Calculated properties

Formula & Case & Functional & Remark & Result \\
\hline
H-covered Si(111) with one adatom bound to each topmost Si & etch step (*Si)GeBr3 + HBr(g) → *SiH + GeBr4(g) (HBr breaking the last Ge-Si back bond), computational cell spanning 1.15 nm² in the surface plane & HSE06-D3(BJ)//r2SCAN+rVV10 with a ωB97M-V cluster correction & not checked against measurements & adsorption energy of the pre-reaction complex (negative if exothermic) -0.27 eV; ΣE(isolated products) − ΣE(isolated reactants) 0.26 eV; E(adsorbed products) − E(separated reactants) -0.24 eV; E_des of the gaseous product 0.50 eV \\
alpha-cristobalite SiO2 (101) surface, single silanol coverage 4.9 /nm² & reaction O-Ni(C5H5)* + H2O → O-Ni(OH)* + CpH (co-reactant's ligand exchange; following O-H* + NiCp2 → O-Ni(C5H5)* + CpH; the grafted Ni is bonded to one O of the surface), cell cross-section 1.63 nm² parallel to the surface & rev-vdW-DF2//r2SCAN+rVV10 & not checked against measurements & precursor-state adsorption energy before reaction (negative = bound) -0.63 eV; energy change on going from the separated reactants to the separated products 0.95 eV; reaction energy to the adsorbed product state, referenced to the separated reactants, before desorption 0.39 eV; ΔE_des of the gaseous product 0.57 eV \\
F-terminated Ge(100)-(2×1) (one F per dimer atom) & etch step F2(g) → F (on a further Ge and a further Ge) + F (on the site's neighbour Ge), with the surface's Ge-Ge parted (the first reaction of F2 near the Ge-Ge back bond of (*Ge)2(*GeF)GeF), computational cell spanning 1.28 nm² in the surface plane & RPBE//r2SCAN+rVV10 & not checked against measurements & adsorption energy of the pre-reaction complex (negative if exothermic) 0.18 eV; energy of the product state with respect to the non-interacting reactants -4.05 eV \\